DFT results

formula  system  method  remark  result
clean Si(001)-2×1 at an in-plane strain of −1.5%  reaction PH3(g) → PH2* + H* (dissociative adsorption) at the two atoms of one dimer (bare Si and bare Si), 2.29 nm² surface cell  transition-state theory on HSE06-D3(BJ)//r2SCAN+rVV10  r2SCAN+rVV10 missed its lab check on barriers  log10 of the reaction rate per free site in s⁻¹ from the gas at 1 Torr and 1000 °C 4.7; log10 of the rate coefficient in s⁻¹ for crossing the barrier out of the adsorbed state at 400 °C 6.8; log10 of the rate coefficient in s⁻¹ for crossing the barrier out of the adsorbed state at 600 °C 8.2; log10 of the rate coefficient in s⁻¹ for crossing the barrier out of the adsorbed state at 800 °C 9.0; log10 of the rate coefficient in s⁻¹ for crossing the barrier out of the adsorbed state at 1000 °C 9.6
α-cristobalite SiO₂(101) with 4.9 single Si-OH groups per nm²  reaction O-SiH(NMe2)2* + H2O2 → O-Si(NMe2)2(OH)* + H2O (oxidant's insertion; following O-H* + SiH(NMe2)3 → O-SiH(NMe2)2* + HNMe2; the grafted Si is bonded to one O of the surface), 1.63 nm² surface cell  transition-state theory on RPBE//r2SCAN+rVV10  not checked against measurements  log10 of the reaction rate per free site in s⁻¹ from the gas at 1 Torr and 100 °C -5.1; log10 of the reaction rate per free site in s⁻¹ from the gas at 1 Torr and 200 °C -3.7; log10 of the reaction rate per free site in s⁻¹ from the gas at 1 Torr and 300 °C -2.7; log10 of the reaction rate per free site in s⁻¹ from the gas at 1 Torr and 400 °C -2.0
dimerized Si₀.₅Ge₀.₅(100)-2×1 with one H adsorbed at each end of every dimer  reaction Si-H* + AlMe3 → Si-AlMe2* + CH4 (ligand exchange on a hydrogen-ended surface), 1.22 nm² surface cell  transition-state theory on ωB97M-V//r2SCAN+rVV10 with a CCSD(T) cluster correction  not checked against measurements; one random arrangement of the alloy  log10 of the reaction rate per free site in s⁻¹ from the gas at 1 Torr and 100 °C -9.5; log10 of the reaction rate per free site in s⁻¹ from the gas at 1 Torr and 200 °C -7.4; log10 of the reaction rate per free site in s⁻¹ from the gas at 1 Torr and 300 °C -6.0; log10 of the reaction rate per free site in s⁻¹ from the gas at 1 Torr and 400 °C -5.0; log10 of the rate coefficient in s⁻¹ for crossing the barrier out of the adsorbed state at 100 °C -4.0; log10 of the rate coefficient in s⁻¹ for crossing the barrier out of the adsorbed state at 200 °C -0.5